We ran PBE on the (110) surface of L10 FePt (P4/mmm) (9.5 Å film) and found that its net magnetic moment is 1.7 μB per atom.

We ran PBEsol on neutral V_O (next to 1 Si and 2 Ti) in orthorhombic TiSiO4 (Cmmm) (supercell of 24 atoms) and found that its mean outward shift of the defect site's first shell of neighbours is 0.252 Å and its largest shift of a host atom is 0.318 Å.

When cubic AuW3 (Fm-3m) is calculated with RPBE, the formation energy is 0.6 eV per atom.

When the (10-10) surface of Zr3Te2S (R32) (3.7 Å film) is calculated with PBE, the surface energy is 0.8 J/m².

When neutral V_Mg in perovskite MgKF3 (Pm-3m) (supercell of 40 atoms) is calculated with PW91, the net spin moment of the cell is 1.986 μB and the largest spin moment on one atom is 0.238 μB.

We ran PBEsol on neutral V_Ge (next to 1 Ge and 3 Sn) in trigonal Sn2SiGe3 (P3m1) (24-atom supercell, elemental reference states) and found that its formation energy is 1.6 eV.

When Sn_Ga in MAX-phase GaMo2C (doped with 25% tin, biaxially strained by +1.2% in the ordered crystal's own (0001) plane) is calculated with r2SCAN, the density of states within about 0.4 eV of the Fermi level is 0.577 states/eV per atom.

We ran r2SCAN on neutral V_N (next to 6 Zr) in rhombohedral Zr2Hf3N5 (R-3m) (30-atom supercell, elemental reference states) and found that its formation energy is 3.5 eV.

When Si substituting for As (site 1 of 2) in Sn4As3 (R-3m) (1 in 12) is calculated with PBEsol (remark: doubtful), the density of states within about 0.4 eV of the Fermi level is 0.366 states/eV per atom.

When a trigonal Ga2SrH2(11-20) slab (P-3m1) (thickness t = 4.4 Å) is calculated with PBE, the distance between the film's outermost nuclei is 2.686 Å and the shortest distance between two atoms is 1.734 Å.

We ran RPBE on the (110) surface of CsKS (F-43m) (13.7 Å film) and found that its electron affinity is 0.7 eV.

We ran SevenNet-l3i5 (machine-learned potential) on TaMoSe4 (Cm) (remark: doubtful: it includes the strain energy of another functional's geometry) and found that its formation energy is -0.7 eV per atom.

When a trigonal MgSiN2(11-20) slab (P3m1) (thickness t = 6.2 Å) is calculated with HSE06@PBE, the ionization potential is 5.9 eV.

We ran PBEsol on the (11-20) surface of GaAlAsSb (P3m1) (6.2 Å film) and found that its surface energy is 0.6 J/m².

We ran MACE-MPA-0 (machine-learned potential) on orthorhombic Ni4PtFe5 (Pmmm) and found that its lowest optical phonon at the zone centre (negative if imaginary) is 49.83 cm⁻¹.

We ran LDA on the (110) surface of VCoSi (F-43m) (7.7 Å film) (remark: doubtful: it includes the strain energy of another functional's geometry) and found that its surface energy is 3.2 J/m².